DFT results

1. CoGa3 (P42/mnm): r²SCAN0 net magnetization 0.25 μB/atom